Relaxed structures from a DFT study of interstitial K at the 90° Shockley partial in Si (Fd-3m)

They can include metastable forms and reference structures, such as a clean host or a free molecule. Learned potentials proposed many of the starting structures, and made any amorphous part.

The defect in the dipole's cell (KSi576, charge +1, net moment 2 μB), relaxed in r2SCAN:
577
Lattice="18.8433 -18.9121 -0.0004 21.0148 18.9121 -0.0003 0 0 15.3992" pbc="T T T"
Si 23.092 -12.992 0.046
Si 18.689 -12.202 0.044
Si 25.263 -12.159 0.035
Si 11.981 -9.773 0.038
Si 14.212 -9.003 0.003
Si 9.705 -5.786 0.05
Si 28.493 9.857 0.035
Si 15.17 12.174 0.033
Si 21.754 12.211 0.04
Si 17.345 13.003 0.043
Si 23.969 12.997 0.05
Si 21.028 -16.153 0.108
Si 16.611 -15.342 0.1
Si 16.478 -12.983 0.054
Si 7.475 -6.655 0.055
Si 9.693 -3.371 0.07
Si 31.776 -2.906 0.131
Si 5.069 -2.75 0.113
Si 35.427 2.764 0.124
Si 8.65 2.897 0.128
Si 4.356 3.568 0.105
Si 31.98 3.921 0.118
Si 30.789 5.943 0.056
Si 33.03 6.753 0.061
Si 17.25 15.354 0.102
Si 23.873 15.357 0.097
Si 19.427 16.161 0.107
Si 37.967 -0.393 0.201
Si 2.49 0.401 0.201
Si 4.745 -0.394 0.266
Si 35.716 0.406 0.269
Si 31.317 -0.638 0.543
Si 9.089 0.619 0.534
K 29.813 2.157 0.652
Si 28.977 -0.687 1.39
Si 11.356 0.629 1.423
Si 15.73 -0.394 1.685
Si 17.989 0.397 1.746
Si 24.613 0.382 1.688
Si 26.36 -5.947 1.839
Si 26.392 -3.615 1.795
Si 13.142 -3.469 1.824
Si 19.878 -3.543 1.824
Si 28.615 -2.957 1.773
Si 15.441 -2.738 1.815
Si 22.108 -2.748 1.812
Si 22.362 -0.398 1.753
Si 18.263 2.746 1.809
Si 24.843 2.741 1.841
Si 11.774 2.911 1.781
Si 13.985 3.599 1.797
Si 20.494 3.553 1.822
Si 14.052 5.937 1.837
Si 15.321 -9.809 1.936
Si 21.95 -9.848 1.917
Si 28.523 -9.797 1.86
Si 17.547 -9.04 1.921
Si 24.144 -9.046 1.905
Si 30.74 -6.787 1.855
Si 17.561 -6.681 1.875
Si 24.152 -6.706 1.861
Si 19.79 -5.9 1.865
Si 13.086 -5.848 1.881
Si 27.109 3.503 1.879
Si 20.618 5.912 1.861
Si 27.325 5.875 1.864
Si 16.255 6.708 1.859
Si 22.851 6.703 1.872
Si 9.69 6.799 1.856
Si 16.28 9.052 1.902
Si 22.893 9.065 1.915
Si 11.906 9.809 1.86
Si 25.126 9.848 1.928
Si 18.476 9.856 1.914
Si 17.732 -16.142 2.042
Si 19.922 -15.348 2.027
Si 13.152 -12.967 2.003
Si 19.801 -12.993 1.977
Si 15.37 -12.174 1.981
Si 21.996 -12.2 1.965
Si 10.823 -9.014 1.964
Si 10.826 -6.612 1.965
Si 32.918 -5.981 1.965
Si 6.318 -5.888 1.985
Si 32.866 -3.649 2.045
Si 6.245 -3.515 2.025
Si 34.999 -2.764 2.04
Si 8.465 -2.649 2.031
Si 5.448 2.767 2.04
Si 7.574 3.661 2.04
Si 7.513 5.992 1.966
Si 29.601 6.634 1.979
Si 29.612 9.041 1.962
Si 18.442 12.21 1.962
Si 25.106 12.218 1.969
Si 20.641 13.002 1.971
Si 20.54 15.357 2.023
Si 22.736 16.15 2.031
Si 1.423 -0.402 2.121
Si 39.033 0.409 2.123
Si 34.44 3.59 2.122
Si 34.648 -0.418 2.21
Si 5.809 0.42 2.215
Si 32.288 2.74 2.187
Si 8.087 -0.312 2.393
Si 32.376 0.33 2.379
Si 12.366 -0.303 3.417
Si 28.015 0.29 3.399
Si 25.717 -0.406 3.577
Si 14.657 0.408 3.586
Si 29.646 -3.749 3.733
Si 16.538 -3.538 3.748
Si 23.186 -3.535 3.738
Si 18.795 -2.753 3.746
Si 25.407 -2.749 3.713
Si 12.019 -2.644 3.74
Si 19.053 -0.402 3.681
Si 21.301 0.404 3.685
Si 28.392 2.639 3.708
Si 14.986 2.751 3.714
Si 17.205 3.544 3.739
Si 10.773 3.759 3.73
Si 25.23 -9.826 3.835
Si 27.426 -9.053 3.788
Si 20.865 -9.045 3.839
Si 14.197 -6.661 3.811
Si 20.883 -6.688 3.794
Si 27.425 -6.734 3.769
Si 29.644 -6.054 3.767
Si 16.45 -5.899 3.795
Si 23.096 -5.89 3.782
Si 21.544 2.756 3.758
Si 23.786 3.548 3.778
Si 17.317 5.9 3.78
Si 23.955 5.909 3.791
Si 10.781 6.064 3.769
Si 12.998 6.743 3.766
Si 19.53 6.703 3.791
Si 26.217 6.677 3.804
Si 13.003 9.062 3.787
Si 19.568 9.061 3.834
Si 26.252 9.059 3.848
Si 15.198 9.839 3.832
Si 21.783 9.853 3.846
Si 16.491 -12.975 3.915
Si 23.093 -12.993 3.897
Si 18.7 -12.19 3.899
Si 25.264 -12.159 3.886
Si 11.94 -9.836 3.888
Si 18.653 -9.833 3.852
Si 14.18 -9.04 3.855
Si 7.474 -6.654 3.905
Si 9.704 -5.784 3.902
Si 9.692 -3.369 3.921
Si 30.771 3.403 3.911
Si 30.741 5.812 3.906
Si 32.976 6.68 3.913
Si 28.494 9.86 3.886
Si 15.17 12.173 3.885
Si 21.753 12.212 3.891
Si 17.344 13.003 3.894
Si 23.969 12.997 3.901
Si 23.873 15.356 3.948
Si 21.028 -16.153 3.963
Si 16.664 -15.33 3.991
Si 31.77 -2.871 3.967
Si 5.069 -2.75 3.963
Si 35.504 2.764 4.049
Si 8.65 2.897 3.976
Si 4.357 3.567 3.956
Si 17.25 15.354 3.958
Si 19.428 16.157 3.959
Si 4.745 -0.394 4.117
Si 37.964 -0.4 4.053
Si 2.491 0.401 4.053
Si 35.712 0.397 4.12
Si 31.339 -0.585 4.376
Si 9.088 0.619 4.383
Si 29.06 -0.612 5.255
Si 11.354 0.629 5.272
Si 15.726 -0.395 5.536
Si 24.658 0.402 5.531
Si 26.427 -3.585 5.645
Si 28.642 -2.894 5.627
Si 22.395 -0.388 5.594
Si 17.983 0.397 5.599
Si 11.77 2.911 5.629
Si 13.98 3.6 5.644
Si 28.524 -9.798 5.711
Si 30.739 -6.786 5.704
Si 17.558 -6.688 5.725
Si 24.166 -6.692 5.711
Si 13.082 -5.852 5.731
Si 19.79 -5.899 5.714
Si 26.371 -5.923 5.687
Si 13.14 -3.472 5.674
Si 19.889 -3.541 5.671
Si 15.437 -2.74 5.666
Si 22.124 -2.737 5.659
Si 18.253 2.746 5.666
Si 24.96 2.746 5.651
Si 27.274 3.484 5.652
Si 20.481 3.554 5.683
Si 14.05 5.938 5.687
Si 20.62 5.912 5.712
Si 27.343 5.864 5.717
Si 16.253 6.71 5.709
Si 22.855 6.704 5.722
Si 9.691 6.799 5.706
Si 11.906 9.811 5.709
Si 13.112 -13.01 5.843
Si 19.809 -12.988 5.83
Si 15.338 -12.202 5.827
Si 22.002 -12.193 5.817
Si 15.303 -9.832 5.784
Si 21.957 -9.84 5.768
Si 17.535 -9.05 5.77
Si 10.818 -9.022 5.814
Si 24.151 -9.035 5.755
Si 10.826 -6.618 5.813
Si 32.914 -5.971 5.811
Si 6.317 -5.888 5.836
Si 7.514 5.992 5.816
Si 29.602 6.632 5.814
Si 29.614 9.037 5.811
Si 16.279 9.054 5.753
Si 22.894 9.066 5.766
Si 25.127 9.846 5.779
Si 18.475 9.858 5.764
Si 18.441 12.212 5.813
Si 25.106 12.217 5.819
Si 20.639 13.004 5.823
Si 17.761 -16.138 5.915
Si 19.944 -15.342 5.893
Si 32.852 -3.638 5.884
Si 6.245 -3.516 5.875
Si 34.986 -2.756 5.888
Si 8.464 -2.649 5.882
Si 31.982 2.661 5.888
Si 5.453 2.767 5.89
Si 34.213 3.531 5.887
Si 7.577 3.661 5.89
Si 20.538 15.358 5.877
Si 22.736 16.149 5.882
Si 1.422 -0.403 5.972
Si 39.032 0.408 5.973
Si 34.63 -0.409 6.066
Si 5.811 0.42 6.066
Si 8.088 -0.312 6.244
Si 32.348 0.324 6.245
Si 12.361 -0.305 7.266
Si 28.037 0.316 7.251
Si 25.741 -0.398 7.427
Si 14.65 0.407 7.434
Si 19.065 -0.399 7.525
Si 21.319 0.408 7.523
Si 27.428 -9.047 7.637
Si 20.884 -6.689 7.642
Si 27.426 -6.727 7.616
Si 29.644 -6.048 7.616
Si 16.45 -5.9 7.643
Si 23.098 -5.886 7.63
Si 29.648 -3.743 7.578
Si 16.542 -3.538 7.595
Si 23.194 -3.53 7.585
Si 18.802 -2.75 7.591
Si 25.416 -2.74 7.56
Si 12.016 -2.646 7.589
Si 28.401 2.654 7.575
Si 14.973 2.751 7.563
Si 21.594 2.759 7.585
Si 17.186 3.546 7.585
Si 23.863 3.547 7.585
Si 10.774 3.759 7.582
Si 17.315 5.901 7.629
Si 23.967 5.909 7.637
Si 10.782 6.063 7.619
Si 12.998 6.744 7.617
Si 19.529 6.706 7.639
Si 13.002 9.064 7.637
Si 23.099 -12.99 7.747
Si 18.688 -12.198 7.745
Si 25.268 -12.155 7.736
Si 11.935 -9.846 7.737
Si 18.646 -9.839 7.699
Si 25.233 -9.822 7.684
Si 14.174 -9.045 7.703
Si 20.86 -9.046 7.686
Si 14.196 -6.665 7.659
Si 9.704 -5.788 7.75
Si 30.728 5.799 7.75
Si 26.225 6.671 7.651
Si 19.567 9.064 7.683
Si 26.256 9.053 7.696
Si 15.196 9.844 7.682
Si 21.782 9.854 7.695
Si 28.495 9.856 7.735
Si 15.166 12.18 7.733
Si 21.753 12.213 7.741
Si 17.341 13.006 7.743
Si 23.969 12.997 7.75
Si 21.051 -16.152 7.815
Si 16.578 -15.345 7.805
Si 16.474 -12.985 7.756
Si 7.474 -6.657 7.754
Si 9.691 -3.373 7.769
Si 31.774 -2.879 7.826
Si 5.069 -2.751 7.813
Si 35.376 2.762 7.827
Si 8.651 2.897 7.828
Si 30.737 3.385 7.775
Si 4.373 3.571 7.809
Si 32.96 6.667 7.758
Si 17.24 15.358 7.805
Si 23.874 15.356 7.798
Si 19.418 16.164 7.807
Si 37.953 -0.391 7.902
Si 2.493 0.401 7.903
Si 4.747 -0.396 7.967
Si 35.695 0.405 7.969
Si 31.332 -0.601 8.235
Si 9.089 0.619 8.234
Si 29.055 -0.619 9.105
Si 11.355 0.63 9.123
Si 15.725 -0.396 9.38
Si 22.394 -0.388 9.439
Si 17.982 0.397 9.437
Si 24.656 0.402 9.373
Si 26.369 -5.925 9.535
Si 26.424 -3.587 9.493
Si 13.139 -3.473 9.521
Si 19.889 -3.541 9.518
Si 28.639 -2.899 9.475
Si 15.436 -2.741 9.512
Si 22.125 -2.737 9.505
Si 18.254 2.746 9.496
Si 24.956 2.746 9.505
Si 11.77 2.911 9.482
Si 27.268 3.481 9.509
Si 13.98 3.6 9.498
Si 20.482 3.555 9.497
Si 14.05 5.938 9.536
Si 15.302 -9.835 9.632
Si 21.955 -9.842 9.615
Si 28.525 -9.797 9.558
Si 17.533 -9.052 9.617
Si 24.149 -9.036 9.602
Si 30.738 -6.783 9.553
Si 17.558 -6.69 9.572
Si 24.164 -6.693 9.559
Si 13.082 -5.853 9.578
Si 19.79 -5.9 9.561
Si 20.621 5.912 9.556
Si 27.341 5.86 9.575
Si 16.253 6.711 9.558
Si 22.857 6.703 9.565
Si 9.692 6.799 9.556
Si 16.278 9.055 9.601
Si 22.895 9.065 9.612
Si 11.906 9.813 9.559
Si 25.128 9.846 9.624
Si 18.474 9.86 9.613
Si 17.737 -16.14 9.723
Si 19.927 -15.345 9.719
Si 13.107 -13.012 9.688
Si 19.804 -12.991 9.673
Si 15.334 -12.205 9.673
Si 21.999 -12.195 9.663
Si 10.817 -9.024 9.662
Si 10.826 -6.619 9.662
Si 32.914 -5.972 9.666
Si 6.318 -5.888 9.684
Si 32.851 -3.639 9.742
Si 6.246 -3.516 9.724
Si 34.984 -2.754 9.741
Si 8.464 -2.649 9.73
Si 31.971 2.664 9.749
Si 5.457 2.767 9.743
Si 34.2 3.529 9.737
Si 7.58 3.662 9.743
Si 7.516 5.993 9.667
Si 29.599 6.629 9.66
Si 29.613 9.035 9.661
Si 18.44 12.213 9.662
Si 25.107 12.217 9.667
Si 20.638 13.005 9.671
Si 20.535 15.36 9.722
Si 22.734 16.151 9.729
Si 1.419 -0.401 9.82
Si 39.028 0.411 9.819
Si 34.624 -0.408 9.918
Si 5.812 0.42 9.915
Si 8.089 -0.312 10.094
Si 32.341 0.326 10.098
Si 12.366 -0.303 11.116
Si 28.019 0.299 11.094
Si 25.721 -0.405 11.275
Si 14.657 0.408 11.283
Si 29.642 -3.744 11.428
Si 16.537 -3.539 11.442
Si 23.187 -3.535 11.434
Si 18.794 -2.753 11.435
Si 25.409 -2.748 11.409
Si 12.019 -2.644 11.438
Si 19.05 -0.403 11.367
Si 21.296 0.404 11.359
Si 28.399 2.636 11.422
Si 14.986 2.751 11.411
Si 21.542 2.756 11.415
Si 17.205 3.544 11.431
Si 23.782 3.547 11.391
Si 10.775 3.76 11.434
Si 18.649 -9.837 11.546
Si 25.231 -9.825 11.531
Si 27.427 -9.052 11.485
Si 20.862 -9.047 11.534
Si 14.196 -6.664 11.507
Si 20.882 -6.69 11.49
Si 27.426 -6.733 11.462
Si 29.644 -6.05 11.466
Si 16.448 -5.901 11.491
Si 23.095 -5.89 11.478
Si 17.317 5.9 11.476
Si 23.958 5.907 11.484
Si 10.782 6.064 11.469
Si 12.999 6.743 11.466
Si 19.531 6.703 11.486
Si 26.22 6.677 11.499
Si 13.003 9.062 11.485
Si 19.568 9.061 11.531
Si 26.253 9.059 11.546
Si 15.198 9.841 11.532
Si 21.783 9.853 11.542
Si 16.619 -15.339 11.635
Si 16.481 -12.981 11.599
Si 23.094 -12.992 11.594
Si 18.692 -12.195 11.591
Si 25.264 -12.158 11.584
Si 11.937 -9.841 11.587
Si 14.176 -9.044 11.551
Si 7.475 -6.655 11.604
Si 9.704 -5.784 11.597
Si 9.693 -3.37 11.618
Si 35.442 2.762 11.636
Si 30.732 3.395 11.639
Si 30.734 5.806 11.596
Si 32.968 6.673 11.606
Si 28.495 9.858 11.584
Si 15.169 12.175 11.582
Si 21.753 12.212 11.588
Si 17.342 13.007 11.594
Si 23.969 12.997 11.598
Si 23.873 15.357 11.645
Si 21.028 -16.152 11.655
Si 31.765 -2.87 11.681
Si 5.069 -2.75 11.662
Si 2.491 0.402 11.75
Si 8.653 2.897 11.68
Si 4.357 3.568 11.653
Si 17.244 15.359 11.654
Si 19.423 16.162 11.657
Si 4.745 -0.394 11.815
Si 37.957 -0.394 11.751
Si 35.703 0.406 11.813
Si 31.321 -0.586 12.096
Si 9.091 0.619 12.084
Si 29.021 -0.632 12.952
Si 11.357 0.629 12.973
Si 15.729 -0.394 13.232
Si 24.609 0.39 13.209
Si 27.135 3.518 13.229
Si 26.409 -3.604 13.342
Si 28.627 -2.915 13.331
Si 22.106 -2.746 13.349
Si 22.36 -0.394 13.279
Si 17.988 0.397 13.291
Si 24.859 2.749 13.313
Si 11.775 2.91 13.331
Si 13.987 3.599 13.346
Si 28.523 -9.797 13.409
Si 30.74 -6.788 13.4
Si 17.557 -6.687 13.42
Si 24.157 -6.701 13.407
Si 19.786 -5.903 13.409
Si 26.365 -5.939 13.382
Si 13.086 -5.848 13.428
Si 13.142 -3.469 13.37
Si 19.876 -3.544 13.364
Si 15.441 -2.738 13.362
Si 18.262 2.746 13.354
Si 20.491 3.553 13.36
Si 14.052 5.937 13.386
Si 20.619 5.911 13.407
Si 27.331 5.877 13.428
Si 16.256 6.708 13.408
Si 22.852 6.702 13.413
Si 9.69 6.799 13.406
Si 11.906 9.808 13.408
Si 13.125 -12.998 13.533
Si 19.801 -12.992 13.523
Si 15.348 -12.195 13.519
Si 21.997 -12.199 13.512
Si 15.309 -9.825 13.479
Si 21.951 -9.846 13.464
Si 10.824 -9.014 13.511
Si 17.538 -9.049 13.465
Si 24.146 -9.043 13.451
Si 10.827 -6.612 13.51
Si 32.917 -5.976 13.513
Si 6.318 -5.888 13.534
Si 32.088 2.666 13.538
Si 34.293 3.538 13.548
Si 7.513 5.992 13.516
Si 29.606 6.633 13.501
Si 29.615 9.04 13.512
Si 16.28 9.052 13.451
Si 22.894 9.065 13.461
Si 25.126 9.848 13.474
Si 18.476 9.856 13.462
Si 18.442 12.21 13.51
Si 25.106 12.219 13.517
Si 20.64 13.003 13.521
Si 17.732 -16.141 13.577
Si 19.922 -15.347 13.573
Si 32.859 -3.642 13.583
Si 6.245 -3.516 13.574
Si 34.991 -2.753 13.591
Si 8.465 -2.649 13.58
Si 5.449 2.767 13.589
Si 7.574 3.661 13.59
Si 20.539 15.358 13.572
Si 22.736 16.15 13.579
Si 1.422 -0.402 13.668
Si 39.032 0.41 13.667
Si 34.638 -0.405 13.771
Si 5.81 0.42 13.764
Si 8.088 -0.312 13.943
Si 32.352 0.319 13.959
Si 27.8 0.119 14.923
Si 12.367 -0.304 14.966
Si 25.562 -0.532 15.124
Si 14.658 0.407 15.134
Si 19.061 -0.396 15.224
Si 21.311 0.409 15.223
Si 27.089 2.356 15.207
Si 27.425 -9.053 15.336
Si 20.86 -6.712 15.341
Si 27.422 -6.734 15.314
Si 29.644 -6.065 15.314
Si 16.464 -5.883 15.342
Si 23.068 -5.929 15.328
Si 29.647 -3.762 15.273
Si 23.124 -3.588 15.284
Si 16.547 -3.526 15.294
Si 25.33 -2.848 15.258
Si 18.804 -2.745 15.29
Si 12.02 -2.645 15.289
Si 14.987 2.75 15.263
Si 21.566 2.762 15.285
Si 17.205 3.542 15.286
Si 23.817 3.556 15.282
Si 10.774 3.759 15.281
Si 17.318 5.899 15.328
Si 23.949 5.914 15.337
Si 10.782 6.064 15.319
Si 12.999 6.742 15.316
Si 19.531 6.702 15.338
Si 26.205 6.683 15.35
Si 13.003 9.063 15.336
Si 18.641 -9.845 15.397
Si 25.228 -9.826 15.382
Si 20.851 -9.063 15.385
Si 14.214 -6.636 15.358
Si 19.568 9.06 15.382
Si 26.251 9.062 15.395
Si 15.198 9.84 15.381
Si 21.783 9.851 15.393
